First-principles data

When substitutional cadmium on the zirconium site (Cd_Zr) in monoclinic ZrO2 (overall spin moment 1 μB when the defect charge is -1, 0 μB when it is -2) is calculated with hybrid DFT (HSE06) (remark: one charge is never the lowest (negative U); such energies were too low in their lab check), the vertical emission energy if radiative (electron capture at charge -1) is 2.89 eV and the vertical photoionization energy (electron release from charge -2) is 5.17 eV. When the reaction Si-O + CH3OH → Si-OCH3 + H-O of one molecule with one Si-O bond in La2Si2O7 with an amorphous structure (at the bond site of the lowest-energy saddle point identified) is calculated with rev-vdW-DF2 on r2SCAN+rVV10 geometries (remark: barely checked against measurements; a learned potential made the glass; probably about 0.2 eV too low, to judge by coupled cluster on molecules; the search is unsure in glasses with a metal; the molecule may have easier ways to react; includes the molecule's move from another atom, where it may react more easily), the activation barrier (from the molecule's lowest state beside the bond) is 0.96 eV. We ran harmonic transition-state theory on optB88-vdW//rev-vdW-DF2 on the reaction Si3H8* + F* → SiH3SiH2SiH2* + HF* on the Si/Ti-terminated Ti5Si3(0001) surface (remark: the same calculation in rev-vdW-DF2 missed its lab check on barriers; the program warned about an electronic state; an adsorbate has partly split; a much lower path may exist; only an estimate, as no saddle converged) and found that its log10 of the backward rate constant in s⁻¹ (300 °C, per site at unit coverages) is 7.7. When the gas-phase ion-pair formation e⁻ + NiH(dmamp) → NiH⁻ + dmamp⁺ (rearranged) + e⁻ (dmamp: 1-dimethylamino-2-methyl-2-propoxo) is calculated with r2SCAN-D4//ωB97X-D3(BJ) (remark: not checked against measurements; a ground state's spin is unsure), the thermochemical threshold energy at 0 K is 8.15 eV. When interstitial Mo in galena (PbS) (Fm-3m) (with the pure elements as reservoirs) is calculated with hybrid DFT (HSE06) (remark: a lower state may be missing; a hybrid suits this metal reservoir poorly; not checked against measurements), the formation energy with Fermi level in mid gap is 2.44 eV, the most stable charge with Fermi level in mid gap is 3 e, the formation energy with Fermi level at valence band top (charge +4) is 0.91 eV, the formation energy with Fermi level at valence band top (charge +3) is 1.23 eV, the formation energy with Fermi level at valence band top (charge +2) is 1.90 eV and the formation energy with Fermi level at valence band top (charge +1) is 2.63 eV. When substitutional nitrogen on the oxygen site (N_O) in θ-Al2O3 (C2/m) (O site with 3 Al ligands, mean bond length 1.83 Å, net spin moment 0 μB when the charge is +3 and 1 μB when it is +2) is calculated with HISS (remark: it has rearranged away from the named sites; the same atoms are lower as another defect; a lower electronic state was found; such values missed their lab check), the vertical emission energy if radiative (electron capture at charge +3) is 1.15 eV and the vertical photoionization energy (hole release from charge +3) is 6.69 eV. When a sulfur–oxygen defect pair (S_N–O_N) in alpha-GaN (overall spin moment 1 μB when the defect charge is +1, 0 μB when it is 0) is calculated with HISS (remark: one charge is never the lowest (negative U); the pair isn't bound at some charges), the mass-weighted displacement ΔQ between the charge states (+1/0) is 4.67 amu^½ Å and the largest displacement of an atom between the charge states (+1/0) is 0.70 Å. We ran HSE06 on r2SCAN geometries on an O atom (bonded to 4 Zn at 1.92 to 2.03 Å) in amorphous In-Zn-O with In:Zn = 1:5 (defect-free, melt-quenched sample 5) (remark: such values missed their lab check; a learned potential made the glass) and found that its quadrupole coupling C_Q of ¹⁷O is 1.09 MHz.